Computed values

When Fe2WCSn (space group P4/mmm) (in the Fe2CrCSn lattice) is calculated with r²SCAN, the net spin moment is 0.77 μB/atom.

We ran r²SCAN on HfZrTa4Mo2C6 (space group Pm) (biaxially strained by -0.75% in the (010) plane) and found that its maximum distance from Ta to its first-shell neighbors is 2.204 Å and its strain perpendicular to the (010) plane is 0.504 %.

We ran r²SCAN on In3Sn4 (space group C2/m) and found that its calculated band gap is 0.00 eV.

We ran PET-MAD-S 1.6 (machine-learned potential) on Hf5TaAg2 (space group P-4m2) (+2.4% [001] uniaxial strain) and found that its E_strain is 6.909 meV per atom and its uniaxial stress (tension positive) is 4.634 GPa.

When NiGe (space group P63/mmc) is calculated with SCAN+rVV10, the E_form is -0.35 eV per atom.

We ran LDA on TaNbRu2Co2 (space group Imm2) (remark: doubtful: it includes the strain energy of another functional's geometry) and found that its E_form is -0.14 eV per atom.

We ran PET-OMat-S (machine-learned potential) on Ga4AlAsSb4 (space group Imm2) and found that its volume is 28.8 Å³/atom.

We ran GGA-PBEsol on MoRuIrO6 (space group P-3m1) (at a pressure of 4 GPa) and found that its net spin moment is 0.20 μB/atom.

When CB4Cl6O (space group R3m) is calculated with HSE06+D3, the calculated band gap is 5.41 eV.

When Ba2Cu2Cd2S5 (space group C2/m) is calculated with SevenNet-0 (machine-learned potential) (remark: without LO-TO splitting), the top zone-centre optical mode is 247 cm⁻¹.

We ran M06-SX on CuCr5Se8 (space group F-43m) and found that its calculated band gap is 0.00 eV.

We ran GGA-PBEsol on YPdGeSi (space group Cmcm) (+1% biaxial strain in the (010) plane) and found that its near-Fermi-level density of states (DOS, window half-width ≈ 0.2 eV) is 0.320 states/eV per atom, its E_strain is 0.854 meV per atom and its average in-plane normal stress (+ tensile, − compressive) is 0.826 GPa.

We ran HSE on Ni3Fe (space group I4/mmm) (remark: doubtful) and found that its E_form is -0.20 eV per atom.

We ran r²SCAN-L on Sc10Sb3P5Te2 (space group Amm2) (remark: doubtful: it includes the strain energy of another functional's geometry) and found that its E_form is -1.32 eV per atom.

We ran r²SCAN on Zr2CoPdSi2 (space group C2/m) and found that its average nearest-neighbor distance at the 10-coordinate Pd site is 2.726 Å.

We ran r²SCAN on Mo2RuNiSi2 (space group R3m) and found that its net spin moment is 0.32 μB/atom.